{"compound": "ZnLi2SiS4", "space_group": "Pmn21, No. 31", "method": "r²SCAN", "remark": "doubtful", "hole conductivity effective mass (directional harmonic mean) [m0]": 1.317}